| Formula | Symmetry | Functional | Largest lasting moment of a d shell in the paramagnet [μB] | Largest instantaneous moment of a d shell [μB] |
|---|---|---|---|---|
| MnCo2Ni2 | C2/m | PBEsol+DMFT | 2.627 | 3.076 |